Computed values

Q: What does PBE+U give for FeCo3Si2O8 in Imma?
A: The theoretical gap between occupied and unoccupied bands at the sampled k-points (may overestimate the band gap, reported as 0 below 0.1 eV) is 2.01 eV.

Task: estimate the r²SCAN result for Cs₃RbFe₂O₅ in C2/c.
Answer: theoretical gap between occupied and unoccupied bands at the sampled k-points (may overestimate the band gap, reported as 0 below 0.1 eV) 2.34 eV

Task: estimate the PBE+U result for BaDyFe₄O₇ in P2₁ (remark: 4f levels left out).
Answer: theoretical gap between occupied and unoccupied bands at the sampled k-points (may overestimate the band gap, reported as 0 below 0.1 eV) 1.93 eV

Task: estimate the PBE result for PrMn₃As₂ in P6/mmm (remark: 4f levels left out).
Answer: theoretical gap between occupied and unoccupied bands at the sampled k-points (may overestimate the band gap, reported as 0 below 0.1 eV) 0.00 eV

Q: What does r²SCAN give for Cu4VO4 in P-1?
A: The theoretical gap between occupied and unoccupied bands at the sampled k-points (may overestimate the band gap, reported as 0 below 0.1 eV) is 0.35 eV.

Task: estimate the PBE result for NdRh₃Ni₃As₄ in P6̄m2 (remark: 4f levels left out).
Answer: theoretical gap between occupied and unoccupied bands at the sampled k-points (may overestimate the band gap, reported as 0 below 0.1 eV) 0.00 eV

Task: estimate the r²SCAN result for Ag₂MnO₃ in Cmc2₁.
Answer: theoretical gap between occupied and unoccupied bands at the sampled k-points (may overestimate the band gap, reported as 0 below 0.1 eV) 0.00 eV

Q: What does r²SCAN give for MnAs2PO9 in C2/c?
A: The theoretical gap between occupied and unoccupied bands at the sampled k-points (may overestimate the band gap, reported as 0 below 0.1 eV) is 1.00 eV.

Task: estimate the r²SCAN result for CdV₂As₂O₁₀ in Fdd2.
Answer: theoretical gap between occupied and unoccupied bands at the sampled k-points (may overestimate the band gap, reported as 0 below 0.1 eV) 0.86 eV

Task: estimate the PBE result for Ca₃Mn₂Ga₂ in Pbcm.
Answer: theoretical gap between occupied and unoccupied bands at the sampled k-points (may overestimate the band gap, reported as 0 below 0.1 eV) 0.00 eV

Q: What does r²SCAN give for RbCr₄F₁₃ in I4̄?
A: The theoretical gap between occupied and unoccupied bands at the sampled k-points (may overestimate the band gap, reported as 0 below 0.1 eV) is 1.69 eV.

Q: What does PBE+U give for NaCr₃Al₄O₁₂ in R3̄?
A: The theoretical gap between occupied and unoccupied bands at the sampled k-points (may overestimate the band gap, reported as 0 below 0.1 eV) is 0.00 eV.

Q: What does PBE+U give for Mg₃Gd₈Co in P6₃mc?
A: The theoretical gap between occupied and unoccupied bands at the sampled k-points (may overestimate the band gap, reported as 0 below 0.1 eV) is 0.00 eV.

Task: estimate the PBE result for Nb4Mn5Ni3 in P-6m2.
Answer: theoretical gap between occupied and unoccupied bands at the sampled k-points (may overestimate the band gap, reported as 0 below 0.1 eV) 0.00 eV

Task: estimate the PBE+U result for Ti₄Mn₂Ag₃O₁₃ in C2/m.
Answer: theoretical gap between occupied and unoccupied bands at the sampled k-points (may overestimate the band gap, reported as 0 below 0.1 eV) 0.00 eV

Q: What does PBE+U give for Gd₄NiGa₁₂ in Im3̄m?
A: The theoretical gap between occupied and unoccupied bands at the sampled k-points (may overestimate the band gap, reported as 0 below 0.1 eV) is 0.00 eV.

Q: What does PBE+U give for Li2Mn3GaO8 in P2/c?
A: The theoretical gap between occupied and unoccupied bands at the sampled k-points (may overestimate the band gap, reported as 0 below 0.1 eV) is 0.65 eV.

Task: estimate the r²SCAN result for double perovskite Nd₂NiRuO₆ (remark: 4f levels left out).
Answer: theoretical gap between occupied and unoccupied bands at the sampled k-points (may overestimate the band gap, reported as 0 below 0.1 eV) 0.39 eV

Q: What does PBE+U give for AgCu3V2F12 in Cmmm?
A: The theoretical gap between occupied and unoccupied bands at the sampled k-points (may overestimate the band gap, reported as 0 below 0.1 eV) is 0.00 eV.

Q: What does r²SCAN give for Ba2Sr3Cr5O15 in P4mm?
A: The theoretical gap between occupied and unoccupied bands at the sampled k-points (may overestimate the band gap, reported as 0 below 0.1 eV) is 0.00 eV.

Task: estimate the PBE result for Mg2SmCr9 in P4/mbm (remark: 4f levels left out).
Answer: theoretical gap between occupied and unoccupied bands at the sampled k-points (may overestimate the band gap, reported as 0 below 0.1 eV) 0.00 eV

Q: What does r²SCAN give for Co₄InAlO₇ in P6₃/mmc?
A: The theoretical gap between occupied and unoccupied bands at the sampled k-points (may overestimate the band gap, reported as 0 below 0.1 eV) is 0.57 eV.

Q: What does PBE give for Pr₂Cr₃Fe₁₂Sn₂ in R3̄m (remark: 4f levels left out)?
A: The theoretical gap between occupied and unoccupied bands at the sampled k-points (may overestimate the band gap, reported as 0 below 0.1 eV) is 0.00 eV.

Task: estimate the PBE result for Tm₂Ni₃Al₉ in Cmcm (remark: 4f levels left out).
Answer: theoretical gap between occupied and unoccupied bands at the sampled k-points (may overestimate the band gap, reported as 0 below 0.1 eV) 0.00 eV